DFT results

alpha-MoO3 (Pnma), interstitial K / DD-RSH-CAM (remark: a lower state may be missing; the carriers may be the host's own; this method missed its lab check on levels) / ZPL (h⁺ capture at q = 0) 3.80 eV / structural relaxation energy after a defect of charge 0 captures a hole 1.08 eV / mean phonon energy ħω for hole capture at q = 0 84 meV / classical hole capture barrier (q = 0) 1.72 eV / luminescence peak if a centre of charge 0 captures a hole radiatively 2.73 eV / PL band width W(300 K) for hole capture by the 0 state 0.74 eV
an O vacancy holding two H in amorphous In-Ga-Zn oxide (In:Ga:Zn = 1:3:2), mean over sites / HISS + transition-state theory with r2SCAN prefactors (remark: a learned potential made the glass; not checked against measurements) / log10 of the rate per second for two H on metal sites converting to one H on metal and a hydroxyl, lowest-barrier path, charge 0, at 100 °C -7.8 / log10 of the rate per second for two H on metal sites converting to one H on metal and a hydroxyl, lowest-barrier path, charge 0, at 250 °C -1.7 / log10 of the rate per second for two H on metal sites converting to one H on metal and a hydroxyl, lowest-barrier path, charge 0, at 400 °C 1.8
amorphous InGaZnO4 quenched at 270 K/ps, O atom (neighbours Ga at 1.81 Å (which has 3 O), Zn at 1.98 Å (4 O), In at 2.12 Å (5 O); 2.85 Å from the defect) at an O vacancy (charge +1; the missing O was bonded to 1 In, 1 Ga and 2 Zn; nearest metals Ga at 1.9 Å, In at 2.2 Å, Zn at 2.4 Å, Zn at 2.6 Å and Ga at 3.4 Å) / HSE06 on r2SCAN geometries (remark: a learned potential made the glass; this form is never the stable one in HSE06) / s-channel spin population in the atom's projector augmented-wave sphere 0.005 electrons / α minus β p-electron population in the atom's PAW sphere 0.049 electrons
removal of OH from gaseous Os(OH)4 to leave Os(OH)3 / ωB97M-V//ωB97X-D3(BJ) (remark: not checked against measurements; a ground state's spin is unsure) / bond cleavage energy at 0 K 3.08 eV
clean TiN(100) slab, surface Ti atom (bonded to 5 N, and to F of the adsorbate; 0.1 Å above the adsorbate-free surface's top heavy atom; one of 2 alike) beside reacted octafluorocyclobutane (split into C4F6 (on Ti) and 2 × F (on Ti)), surface coverage 0.86 nm⁻² / RPBE ΔSCF on r2SCAN+rVV10 geometries (remark: its lab check passed, but had no case like this; other products may be lower) / Ti 2p3/2 binding energy shift relative to the substrate peak 0.74 eV
monoclinic AlCu (C2/m), Mg at the Cu position (Mg(Cu)), Cu(4i) site with d_NN = 2.38 Å (to Al), cell angle β = 125° / PBEsol + defect scattering theory (remark: not checked against measurements) / Δρ_0,avg/c in the dilute limit 2.14 μΩ cm per at.%
reaction Ti(CH3CH(CH2)CH3)CpCl2* + H* → TiCpCl2* + CH3CH(CH3)CH3* on Al-terminated γ-TiAl(110) / r2SCAN+rVV10//rev-vdW-DF2 (remark: the same calculation in rev-vdW-DF2 missed its lab check; the barrier may be far too high, as the path may not begin at the reactant's lowest pose; the slab's lower magnetic state isn't used) / activation barrier from reactants adsorbed at infinite separation 1.46 eV
an O vacancy near the interface of SiO2 on Si0.5Ge0.5(001) strained to Si, 4.5 Å into the amorphous SiO2 from interface 2, at a site bonded to 2 Si / HSE06 (remark: one site in one model; one charge is only metastable; not converged with the cell's size; this method missed its lab check) / defect level (+2/0) above E_V of a-SiO2 3.01 eV / (+2/0) charge transition level below the CBM of amorphous SiO2 4.46 eV
aqueous-phase ligand exchange [Cu(C2H3O2)(H2O)] + C2H3O2⁻ ⇌ [Cu(C2H3O2)2]⁻ + H2O, ligand, in any protonation state: acetate / r2SCAN-D4/SMD//B3LYP-D4 with 12 explicit outer waters (remark: the same calculation in ωB97M-V/SMD missed its lab check; the method's mean absolute error on like measurements is 1.9 log units) / log K for binding at 25 °C 0.2
amorphous In-Ga-Zn oxide (In:Ga:Zn = 2:1:3), O atom (bonded to 1 In and 2 Zn; 3.72 Å from the defect) at interstitial H (charge -1; as a hydroxyl; nearest metals Zn at 2.4 Å, Zn at 2.6 Å, In at 2.7 Å, In at 2.7 Å and Zn at 2.8 Å) / r2SCAN (remark: not checked against measurements; a learned potential made the glass; it may ionize in a larger cell; metals trap two of the electrons, and in HSE06 such forms are almost never as stable as charge +1; includes a lasting rearrangement of the glass; without the cell's charged background, about 0.2 eV higher per unit of positive charge; with the core hole its sign may differ) / O 1s binding energy shift without final-state effects, relative to the O average in the defect-free film -0.85 eV / initial-state O 1s core-level shift (CLS) from the same atom's binding energy in the pristine structure -0.01 eV
gas-phase dissociative electron attachment e⁻ + GaMe3(NMe3) → GaMe2(NMe3)⁻ + CH3 / B2GP-PLYP-D3(BJ)//ωB97X-D3(BJ) (remark: not checked against measurements) / thermochemical threshold at 0 K 2.93 eV
gas-phase ion-pair formation e⁻ + InMe(OEt) → InMe⁺ + OEt⁻ + e⁻ / r2SCAN-D4//ωB97X-D3(BJ) (remark: not checked against measurements) / thermochemical threshold at 0 K 7.64 eV
amorphous In-Ga-Zn-O (In:Ga:Zn = 2:1:2), O atom (bonded to 3 In and 1 Ga; 2.84 Å from the defect) at an O vacancy holding two H (charge 0; as two H on metals; the missing O was bonded to 2 In, 1 Ga and 1 Zn; nearest metals Zn at 1.9 Å, In at 2.2 Å, Ga at 2.3 Å, In at 2.6 Å and Zn at 3.1 Å) / r2SCAN (remark: such values missed their lab check; a learned potential made the glass; includes a lasting rearrangement of the glass) / ¹⁷O NMR quadrupolar coupling parameter C_Q 1.37 MHz / asymmetry parameter of the nuclear quadrupole interaction 0.81
pair of neutral N and Cr atoms in vacuum, lowest state identified, atoms colliding head-on, vs. initial relative kinetic energy / scalar-relativistic Hartree-Fock (remark: not checked against measurements) / closest-approach distance at 3000 eV 0.2168 angstrom
clean GaN(10-10) slab, C atom (in C2H5S; bonded to 2 H, C and S) of reacted EtSH (split into C2H5S (on Ga) and H (on N)), surface coverage 1.01 nm⁻² / r2SCAN ΔSCF on r2SCAN+rVV10 geometries (remark: its lab check passed, but had no case like this; other products may be lower) / C 1s XPS peak position on a binding-energy scale zeroed at the adsorbate-free surface's vacuum level and calibrated with one measured line 289.79 eV
tetragonal copper dialuminide (I4/mcm), freestanding 3.11 nm thick membrane with (110) surface orientation, made, 29-layer slab, Al-terminated on both sides, outermost Al–Al interlayer spacing 1.35 Å before relaxation, transport along [1-1-1] at 300 K / RPBE on rescaled r2SCAN geometries (remark: not checked against measurements) / width-normalised Sharvin conductance G_Sh/W 32.8 G₀/nm / ballistic conductance normalised to cross-sectional area 0.802 ×10¹⁵ S/m² / per-area ballistic conductance ratio (G/A)/(G/A)_bulk 0.826 / bulk-normalized conductivity (CRTA, same τ as bulk) 0.661
pair of neutral B and Ca atoms in vacuum, lowest-energy state found, with respect to the isolated atoms / scalar-relativistic ωB97M-V (remark: not checked against measurements) / pair potential V(r) at r = 0.8 Å 68.98 eV / pair potential V(r) at r = 0.9 Å 42.18 eV / pair potential V(r) at r = 1 Å 26.34 eV / pair potential V(r) at r = 1.1 Å 17.05 eV / pair potential V(r) at r = 1.2 Å 11.57 eV / pair potential V(r) at r = 1.3 Å 8.197 eV
a-In-Ga-O (cation ratio In:Ga = 1:5), O atom (bonded to 3 In and 1 Ga; 2.57 Å from the defect) at an O vacancy (charge +2; the missing O was bonded to 2 In and 2 Ga; nearest metals Ga at 2.0 Å, In at 2.4 Å, In at 3.0 Å, Ga at 3.1 Å and In at 3.3 Å) / LAK on r2SCAN geometries (remark: such values missed their lab check; a learned potential made the glass; includes a lasting rearrangement of the glass; the sign means little, as η is near 1) / ¹⁷O NMR quadrupolar coupling parameter C_Q -3.25 MHz
amorphous SiO2 of low density, one CO molecule, at one cell's lowest site, centred 3.02 Å from the nearest atom of the undisturbed glass, closest contact C to O 3.00 Å / rev-vdW-DF2 on r2SCAN+rVV10 geometries (remark: not checked against measurements; the glass is a bond-switching model) / incorporation energy E_inc (free-gas reference, negative means bound) -0.26 eV
HF2⁻ attack on the germanium model cluster GeH(GeH3)2-H in water with cleavage of the Ge–H bond, extra explicit H2O: 6, etchant: 1 mol/L, pathway: direct, no adduct / ωB97M-V/SMD//B3LYP-D4 (remark: this method missed its lab check) / E_el(reactant complex) − E_el(separated reactants) -18.1 kJ mol⁻¹ / electronic energy of the transition state relative to the separated reactants (Ge-F forms, Ge-H breaks and H transfer) 91.8 kJ/mol / electronic energy of the post-reaction complex with respect to the separated reactants -6.6 kJ mol⁻¹
In2O3 in the amorphous phase, H atom (neighbours In at 1.90 Å (which has 5 O), In at 2.02 Å (5 O); nearest O at 2.52 and 2.56 Å) at interstitial H (charge -1; as H on metal; nearest metals In at 1.9 Å, In at 2.0 Å, In at 2.8 Å, In at 2.8 Å and In at 3.1 Å) / LAK on r2SCAN geometries (remark: such values missed their lab check, which had only other elements; a learned potential made the glass; usually not the lowest form at this charge; includes a lasting rearrangement of the glass; the sign means little, as η is near 1) / ²H QCC (C_Q) 0.034 MHz / asymmetry parameter of the nuclear quadrupole interaction 0.90
CH3CNC(ads) → CH2CNC(ads) + H(ads) on the Rh(111) surface / r2SCAN+rVV10//rev-vdW-DF2 (remark: not checked against measurements; the slab's lower magnetic state isn't used) / ΔE of reaction with adsorbates at infinite separation -0.18 eV
gaseous In(OH), name: hydroxoindium / ωB97M-V//ωB97X-D3(BJ) / ΔE_relax (cation, neutral geometry → cation geometry) -0.06 eV
orthorhombic disilicon dinitride oxide (Cmc2_1), Co interstitial defect (Co(i)) / HSE06 (remark: a lower state may be missing; this method missed its lab check) / highest stable charge state 2 e
Al(CH3)2Cl + Si2H6 → AlH(CH3)2 + SiH3SiH2Cl (gas-phase ligand exchange) / ωB97M-V//ωB97X-D3(BJ) (remark: not checked against measurements) / enthalpy change from reactants to products at 298 K 86.7 kJ mol⁻¹ / reaction free energy ΔG at 100 °C and 1 bar 81.0 kJ mol⁻¹ / reaction free energy ΔG at 200 °C and 1 bar 79.6 kJ mol⁻¹ / reaction free energy ΔG at 300 °C and 1 bar 78.2 kJ mol⁻¹ / reaction free energy ΔG at 400 °C and 1 bar 76.8 kJ mol⁻¹
SiO2 on 4H-SiC(11-20), C atom (bonded to 4 Si at 1.82 to 1.88 Å; 1.8 Å from the defect's centre; 2.3 Å into the 4H-SiC from the interface) at a Si dangling bond (backed by three C) (charge 0; spin moment 1 μB; 0.8 Å into the 4H-SiC from the interface) in a stack / PBEsol ΔSCF on HSE06 geometries (remark: atoms' shifts narrowly missed their lab check; one small model of the interface; the mean of any spin-split line) / ΔBE (C 1s, same atom, with defect minus without) 0.05 eV
germanium-I, Ti interstitial defect (Ti(i)), total magnetization (μB): 2 for q = +2, 3 for q = +1 / HSE06 / (+/2+) level relative to the valence band maximum 0.14 eV / (+/2+) level's depth below the conduction band minimum 0.65 eV
anatase TiO2 with magnesium replacing 1 of the titanium atoms and 1 magnesium interstitial in every 16 formula units, minimum-energy arrangement among those tried, cell and ions relaxed to zero stress, Pmm2, a ≤ b along the undistorted anatase axes / LDA (remark: the same calculation in r2SCAN+rVV10 missed its lab check; the cell is polar, so this may be a frozen ferroelectric's response) / soft-mode frequency (E ∥ a) 67 cm-1 / b-axis soft-mode frequency 172 cm-1 / soft-mode frequency along the c axis 351 cm-1 / soft-mode fraction of the ionic dielectric constant along a 0.12 / b-axis soft-mode contribution normalized to the b-axis ionic dielectric constant 0.19 / soft-mode fraction of the ionic dielectric constant along c 0.60
gas-phase dissociative ionization e⁻ + ReO(OMe) → ReO + OCH3⁺ (rearranged) + 2 e⁻ / B2GP-PLYP-D3(BJ)//ωB97X-D3(BJ) (remark: not checked against measurements; a ground state's spin is unsure; lacks the spin-orbit correction) / thermochemical threshold at 0 K 11.97 eV
gas-phase reaction Al(NEt2)3 + H2S → Al(NEt2)2(SH) + HNEt2 / transition-state theory on ωB97M-V//PBE0-D3(BJ) (remark: not checked against measurements; the reactants first form a complex; the barrier from the reactants' complex may be much higher) / base-10 logarithm of the per-molecule reaction rate in s⁻¹ at 200 °C and p(co-reactant) = 100 Pa 2.8 / base-10 logarithm of the per-molecule reaction rate in s⁻¹ at 300 °C and p(co-reactant) = 100 Pa 2.6 / base-10 logarithm of the per-molecule reaction rate in s⁻¹ at 400 °C and p(co-reactant) = 100 Pa 2.5
Al-doped HfO2/SiO2 on Si(001), Si dangling bond (backed by three Si) (charge -1; 0.3 Å into the Si from the Si/SiO2 interface at the channel's upper face; nearest its centre are Si at 0.0 Å, Si at 2.4 Å and Si at 2.4 Å) in a stack / PBEsol on HSE06 geometries (remark: atoms' shifts narrowly missed their lab check; one small model of the interface) / defect-induced Si 2p core-level binding-energy shift without final-state effects, for an individual atom 0.0 Å from the defect centre -0.92 eV / defect-induced Si 2p core-level binding energy shift (initial-state approximation, single atom at 2.4 Å from the defect centre, lower-valued of 2 groups there) -0.49 eV / defect-induced Si 2p core-level binding energy shift (initial-state approximation, mean of 2 atoms at 2.4 Å from the defect centre, higher-valued of 2 groups there) -0.41 eV / defect-induced O 1s core-level binding-energy shift without final-state effects, for an individual atom 3.3 Å from the defect centre -0.41 eV / defect-induced O 1s core-level binding-energy shift without final-state effects, for an individual atom 3.5 Å from the defect centre -0.19 eV / defect-induced O 1s core-level binding-energy shift without final-state effects, for an individual atom 3.6 Å from the defect centre -0.20 eV
the gas-phase reaction CF2CCHC(CF2)OH → CF2CCHC(CF2)O + H / a collision-limit estimate on ωB97M-V//PBE0-D3(BJ) with Lindemann falloff (remark: not checked against measurements) / decadic logarithm of the maximum rate coefficient in s⁻¹ at 300 °C in 100 Pa of N2 -13.7